MgPbSn4Se3S3 (No. 10); PBEsol (remark: doubtful: the cell and its end members may not have kept one structure); energy relative to the composition-weighted average of MgPbSn4Se6 and MgPbSn4S6 in their P2/m forms: 9.730 meV per atom